We ran r²SCAN on CaIrTeO6 in P-31c, #163 and found that its Ca RMS displacement per axis at 298 K is 0.082 angstrom, its Ir RMS displacement per axis at 298 K is 0.061 angstrom, its Te RMS displacement per axis at 298 K is 0.063 angstrom and its O RMS displacement per axis at 298 K is 0.085 angstrom.
When In3CrO6 in R-3, #148 is calculated with r2SCAN+U, the In RMS displacement per axis at 298 K is 0.062 angstrom, the Cr RMS displacement per axis at 298 K is 0.058 angstrom and the O RMS displacement per axis at 298 K is 0.073 angstrom.
When CaHfN2 in R-3m, #166 is calculated with r²SCAN, the Ca RMS displacement per axis at 298 K is 0.064 angstrom, the Hf RMS displacement per axis at 298 K is 0.056 angstrom and the N RMS displacement per axis at 298 K is 0.064 angstrom.
When Ba7Fe(BO3)6 in R-3, #148 is calculated with r2SCAN+U, the Ba RMS displacement per axis at 298 K is 0.103 angstrom, the Fe RMS displacement per axis at 298 K is 0.083 angstrom, the B RMS displacement per axis at 298 K is 0.092 angstrom and the O RMS displacement per axis at 298 K is 0.110 angstrom.
We ran r²SCAN on CaY4S7 in Cm, #8 and found that its Ca RMS displacement per axis at 298 K is 0.090 angstrom, its Y RMS displacement per axis at 298 K is 0.096 angstrom and its S RMS displacement per axis at 298 K is 0.105 angstrom.
When Rb2KHoF6 in P21/c, #14 is calculated with r²SCAN, the Rb RMS displacement per axis at 298 K is 0.167 angstrom, the K RMS displacement per axis at 298 K is 0.132 angstrom, the Ho RMS displacement per axis at 298 K is 0.111 angstrom and the F RMS displacement per axis at 298 K is 0.187 angstrom.
When CaMgB14 in Imma, #74 is calculated with r²SCAN, the Ca RMS displacement per axis at 298 K is 0.073 angstrom, the Mg RMS displacement per axis at 298 K is 0.070 angstrom and the B RMS displacement per axis at 298 K is 0.057 angstrom.
We ran r²SCAN on BaPt in P63/mmc and found that its Ba RMS displacement per axis at 298 K is 0.115 angstrom and its Pt RMS displacement per axis at 298 K is 0.110 angstrom.
We ran r²SCAN on BaEu2ZnO5 in Pnma, #62 and found that its Ba RMS displacement per axis at 298 K is 0.095 angstrom, its Eu RMS displacement per axis at 298 K is 0.066 angstrom, its Zn RMS displacement per axis at 298 K is 0.076 angstrom and its O RMS displacement per axis at 298 K is 0.095 angstrom.
We ran r²SCAN on SrAuSi3 in I4mm, #107 and found that its Sr RMS displacement per axis at 298 K is 0.093 angstrom, its Au RMS displacement per axis at 298 K is 0.083 angstrom and its Si RMS displacement per axis at 298 K is 0.091 angstrom.
When Sm2Zr2O7 in Fd-3m, #227 is calculated with r²SCAN, the Sm RMS displacement per axis at 298 K is 0.090 angstrom, the Zr RMS displacement per axis at 298 K is 0.061 angstrom and the O RMS displacement per axis at 298 K is 0.082 angstrom.
When Ge3AsP2 in C2/m, #12 is calculated with r2SCAN+rVV10, the Ge RMS displacement per axis at 298 K is 0.099 angstrom, the As RMS displacement per axis at 298 K is 0.104 angstrom and the P RMS displacement per axis at 298 K is 0.101 angstrom.
We ran r²SCAN on SrNi12B6 in R-3m and found that its Sr RMS displacement per axis at 298 K is 0.077 angstrom, its Ni RMS displacement per axis at 298 K is 0.064 angstrom and its B RMS displacement per axis at 298 K is 0.077 angstrom.
When CuInAl4Se8 in C2, #5 is calculated with r²SCAN, the Cu RMS displacement per axis at 298 K is 0.138 angstrom, the In RMS displacement per axis at 298 K is 0.109 angstrom, the Al RMS displacement per axis at 298 K is 0.103 angstrom and the Se RMS displacement per axis at 298 K is 0.105 angstrom.
We ran r2SCAN+rVV10 on ordered AlSb0.5As0.5 in P-4m2, #115 and found that its Al RMS displacement per axis at 298 K is 0.098 angstrom, its Sb RMS displacement per axis at 298 K is 0.093 angstrom and its As RMS displacement per axis at 298 K is 0.091 angstrom.
We ran r²SCAN on RbGaH2 in Pnma, #62 and found that its Rb RMS displacement per axis at 298 K is 0.159 angstrom, its Ga RMS displacement per axis at 298 K is 0.128 angstrom and its H RMS displacement per axis at 298 K is 0.202 angstrom.
When GdYV2O8 in I-4m2, #119 is calculated with r²SCAN, the Gd RMS displacement per axis at 298 K is 0.069 angstrom, the Y RMS displacement per axis at 298 K is 0.071 angstrom, the V RMS displacement per axis at 298 K is 0.068 angstrom and the O RMS displacement per axis at 298 K is 0.097 angstrom.
We ran r2SCAN+rVV10 on Ba2MgP2 in Ibam, #72 and found that its Ba RMS displacement per axis at 298 K is 0.118 angstrom, its Mg RMS displacement per axis at 298 K is 0.108 angstrom and its P RMS displacement per axis at 298 K is 0.111 angstrom.
We ran r²SCAN on Zn3BeSe4 in P-43m, #215 and found that its Zn RMS displacement per axis at 298 K is 0.105 angstrom, its Be RMS displacement per axis at 298 K is 0.104 angstrom and its Se RMS displacement per axis at 298 K is 0.089 angstrom.
We ran r²SCAN on Y6WO12 in R-3, #148 and found that its Y RMS displacement per axis at 298 K is 0.067 angstrom, its W RMS displacement per axis at 298 K is 0.056 angstrom and its O RMS displacement per axis at 298 K is 0.079 angstrom.
We ran r²SCAN on Mn2TiS4 in C2/m, #12 and found that its Mn RMS displacement per axis at 298 K is 0.105 angstrom, its Ti RMS displacement per axis at 298 K is 0.094 angstrom and its S RMS displacement per axis at 298 K is 0.091 angstrom.
When MgZrPt2Bi2 in I-42d, #122 is calculated with r²SCAN, the Mg RMS displacement per axis at 298 K is 0.103 angstrom, the Zr RMS displacement per axis at 298 K is 0.070 angstrom, the Pt RMS displacement per axis at 298 K is 0.078 angstrom and the Bi RMS displacement per axis at 298 K is 0.076 angstrom.
When Ba8V7O22 in C2/m, #12 is calculated with r2SCAN+U, the Ba RMS displacement per axis at 298 K is 0.093 angstrom, the V RMS displacement per axis at 298 K is 0.072 angstrom and the O RMS displacement per axis at 298 K is 0.109 angstrom.
When BaCaGaF7 in P2/c is calculated with r²SCAN, the Ba RMS displacement per axis at 298 K is 0.100 angstrom, the Ca RMS displacement per axis at 298 K is 0.087 angstrom, the Ga RMS displacement per axis at 298 K is 0.082 angstrom and the F RMS displacement per axis at 298 K is 0.118 angstrom.